First-principles data

| Compound | System | Method | La-O bond length (avg.) [Å] | La-N bond length (avg.) [Å] | Shortest intermolecular H···H distance [Å] | Shortest intermolecular C···C distance [Å] | Smallest intermolecular C–H separation [Å] |
|---|---|---|---|---|---|---|---|
| solid La(C9H15O2)3(phen) (C9H15O2 has SMILES CC(C)C(=O)C=C([O-])C(C)C) | molecular crystal, space group P21/c, 4 formula units per primitive cell, hypothetical packing copied from the Dy analogue | rev-vdW-DF2 | 2.453 | 2.728 | 2.13 | 3.27 | 2.73 |